First-principles data

r2SCAN meta-GGA predicts that La2GaCu3O6 [C2/m, no. 12] has a mh* (harmonic average over directions) of 2.613 m_e and a highest zone-center phonon frequency of the computed cell of 677.2 cm-1.
PET-MAD-S 1.6 (machine-learned potential) gives Nb4AsP3 [Pmm2] (-4.5% biaxial strain in the (001) plane, other dimensions held) a lowest optical-branch frequency at the BZ center (negative for an imaginary mode) of 82.64 cm-1.
optB86b-vdW gives LaAuZn2In [F222, no. 22] a calculated bandgap energy of 0.0 eV.
r2SCAN meta-GGA predicts that La3PS2 [Immm, no. 71] has a ΔHf of -2.3 eV atom⁻¹.